Crystal & Space group & System & Theory & Result \\
\hline
triclinic Pd3As5Br21 & P-1, #2 & - & r2SCAN+rVV10 & ΔEf -0.4 eV atom⁻¹ \\
orthorhombic Sr(OH)F·2H2O & Cmc2_1, #36 & - & r2SCAN+rVV10 & crystallographic density Dx 3.03 g/cm3; energy of cohesion 4.06 eV atom⁻¹ \\
orthorhombic Rb2TlTaS4 & Ama2, #40 & - & r2SCAN+rVV10 & ΔEf -1.2 eV atom⁻¹ \\
orthorhombic AgHF3 & Pnma, #62 & bands: r2scan & constrained RPA (on r2SCAN's bands without spin) & on-site Coulomb repulsion U in the frontier d bands from constrained RPA 4.0 eV; cRPA U/W ratio of the frontier d bands 2.52; ion-to-ion electron-transfer cost over the orbitals' spread due to hopping 2.55 \\